Within HSE, KAlSi (potassium aluminum silicide) in P-6m2 (constrained to the KGaSi lattice) is found to have a computed smallest direct gap of 1.146 eV.